Simulation summary

Br-modified Cu(110) (8.4 Br nm⁻² added to the bare surface), recoil ejection of Br from the surface, single trajectory, Br bonded to 5 Cu atoms of the slab and 0.16 Å lower than the highest atom, given 3.157 eV of kinetic energy along the outward normal, 0.72 nm² supercell, T = 0 K
functional: r2SCAN molecular dynamics
remark: may be off, as the trajectory didn't conserve energy well
kinetic energy of the Br along the normal (at 21.55 fs): 2.70 eV
kinetic energy of the Br along the normal (at 39.99 fs): 2.14 eV
kinetic energy of the Br along the normal (at 65.42 fs): 1.53 eV
kinetic energy of the Br along the normal (at 95.85 fs): 1.04 eV
kinetic energy of the Br along the normal (at 125.35 fs): 0.73 eV
kinetic energy of the Br along the normal (at 167.2 fs): 0.49 eV